Simulation summary

When Pd1 Si1 in Pnma (structure type MnP, b < a < c, shear plane (010), shear direction [100], all other σ_ij = 0) is calculated with r²SCAN, the smallest palladium–silicon separation at maximum stress between atoms that were neighbours at zero strain is 2.43 Å, the maximum Pd–Si bond length at peak stress (bonds as defined in the unstrained crystal) is 3.14 Å, the min. Si-Si distance at max. stress (neighbors defined at zero strain) is 2.59 Å, the max. Si-Si interatomic distance at max. stress (zero-strain neighbor list) is 2.84 Å, the min. Pd-Pd distance at max. stress (neighbors defined at zero strain) is 2.84 Å and the max. Pd-Pd interatomic distance at max. stress (zero-strain neighbor list) is 2.99 Å.